{"compound": "anatase-phase TiO₂", "system": "(001) film coherently strained by -2% in plane, I41/amd, crystal frame of undistorted anatase with a ≤ b", "method": "PBEsol on r²SCAN+rVV10 geometries", "remark": "this method missed its lab check", "optical permittivity along a": 6.81, "optical permittivity along b": 6.81, "optical permittivity along c": 6.14}